Simulation summary

The (010) surface of Ag2CrGaF8 [Cmmm] (3.8 Å film) was studied in DFT-r2SCAN, where its magnetization M equals 0.25 Bohr magnetons per atom.